DFT results

Q: What does DD-PBE0 on HSE06 geometries give for F on O's site next to Sc on Hf's site in monoclinic HfO2 (space group P21/c) (charge +1, spin 1/2, on the O site with 3 Hf at a mean 2.08 Å, about C1 symmetry, nucleus: Hf with 7 O at 2.04 to 2.23 Å, 2.17 Å from the atom with the most spin) (remark: the isotropic part lacks core polarization)?
A: The ¹⁷⁷Hf isotropic hyperfine parameter a$_{iso}$ is -17.2 MHz and the dipolar ¹⁷⁷Hf hyperfine coupling constant T (A∥ = a$_{iso}$ + 2T) is -0.78 MHz.